Calculated properties

## ordered Hf0.25Zr0.75 [P6_3/mmc, hexagonal]
DFT-r2SCAN results
net magnetic moment: 0.0 μB/atom